compound & symmetry & case & theory & remark & result \\
\hline
Ca3F5MnSb & P4/nmm, no. 129 & - & r2SCAN+U & - & largest atomic moment 4.19 μB; magnetisation 0.00 T; lead of parallel spins over the best other order -285 meV per magnetic atom \\
AgAuBr4 & P-1 & - & HSEsol & - & volume 31 Å³ per atom \\
COTm2 & R-3m, no. 166 & shells: C 2p O 2p & PBE-1/2 on C 2p and O 2p & 4f levels left out & excess of the least direct gap over the band gap in PBE-1/2 on C 2p and O 2p 0.16 eV \\
BaBiO2Cl & Cmcm & - & r2SCANh & - & magnetic moment 0.0 μB per atom \\
Mn4FeGe & I41/amd & double counting: fixed, kelvin: 600 & PBEsol+DMFT at 600 K with a fixed double counting & - & magnetic ions' share of the states at the poorer edge of the gap by DMFT, taken as 0 if there is no gap or a wide band sets it 0.0 % \\
CuFeCl6 & P-1 & - & r2SCAN+U+rVV10 & - & density 3.13 g/cm³; energy above competing phases 103 meV/atom; states at Fermi level 0.39 per eV per atom \\
FeO (iron(II) oxide) & I41/acd, no. 142 & - & a study of an altermagnet's splitting in HSE06 (with r2SCAN+U's k-mesh correction) & from a coarse k-mesh & mean altermagnetic splitting in HSE06 0.480 eV \\
Tl2Pb2Si2O7 & P-3m1 & - & r2SCAN+rVV10 & - & volume 17 Å³ per atom \\